DFT results

Calculations on tetragonal Fe₂Co₂Ni [I4mm, #107] with DFT-PBEsol yield a lattice parameter a of 2.809 Å, a unit-cell parameter c of 13.73 Å, a ρ_calc of 8.838 g cm⁻³ and a mean nearest-neighbour (NN) spacing of 2.399 Å. Calculations on CrBSnO5 [P3121] with PBE+U yield a lattice parameter a of 7.220 Å and a unit-cell parameter c of 7.065 Å. With DFT-PBEsol, we obtain for W3Ge2Si4 [I4/mmm] (+1.5% biaxial strain in the (001) plane) a lattice parameter a of 3.288 Å, a unit-cell parameter c of 23.69 Å, a ρ_calc of 10.49 g cm⁻³, a mean nearest-neighbour (NN) spacing of 2.600 Å, a minimum first-shell coordination distance d_min of Ge of 2.660 Å and a longest Ge bond length in the first coordination shell of 2.704 Å. With DFT-PBEsol, we obtain for Fe2Pt3Ni3 [P4mm] (-2% biaxial strain in the (001) plane) a lattice parameter a of 3.671 Å, a unit-cell parameter c of 7.351 Å, a ρ_calc of 14.64 g cm⁻³, a mean nearest-neighbour (NN) spacing of 2.518 Å, a minimum first-shell coordination distance d_min of Ni of 2.455 Å and a longest Ni bond length in the first coordination shell of 2.612 Å.